Calculated properties

[HSE06] KRbMg4As2S2 [C222] (remark: doubtful: it includes the strain energy of another functional's geometry): enthalpy of mixing ΔH_mix from the I-4m2 end members RbMg2AsS and KMg2AsS = 1.582 meV per atom
[PBEsol] rock-salt AgCl, Ni_Ag center, sublattice concentration 1/16: net spin magnetisation per cell = 1.064 μ_B, largest on-site spin moment = 1.031 μ_B
[r2SCAN] Gd3InN [Pm-3m]: net magnetization = 4.39 μB per atom
[optB86b-vdW] cubic perovskite SrTiO3, neutral Sr_Ti center, 40 atoms per supercell, pure elements as reference (remark: doubtful: it includes the strain energy of another functional's geometry): formation enthalpy = 10.94 eV
[PBE] Heusler TiRu2Al (110), 17.0 Å thick: electronic DOS in a window of about ±0.2 eV centered on the Fermi energy = 0.746 states/eV per atom
[AM05] Au2Ni3Sn2 [C2/m], (001) surface, 10.0 Å film: vacuum work function = 4.16 eV
[optB88-vdW] HfPt2Se2S3Te [Cm] (remark: doubtful): electronic DOS in a window of about ±0.4 eV centered on the Fermi energy = 0.183 states/eV per atom
[PET-MAD-S 1.6 (machine-learned potential)] ZrMoWN3 [Cmc21]: transverse elastic wave velocity in the polycrystal = 3.760 km/s, elastic Debye temperature θ_D = 563.0 K
[HSE06@PBE] In4TeSeS2 [Pm], 2D sheet, layer count 1 (remark: doubtful): valence band maximum below the vacuum level = 6.24 eV
[r2SCAN] NaCl-type InP (001), 10.9 Å thick (remark: doubtful): electronic DOS in a window of about ±0.2 eV centered on the Fermi energy = 0.448 states/eV per atom
[PBEsol] IrSn2 (111) [Fm-3m], 11.0 Å thick: vacuum work function = 4.47 eV
[PBEsol] CdZn2SeTe2 (11-20) [P3m1], 4.3 Å thick: electron affinity = 3.28 eV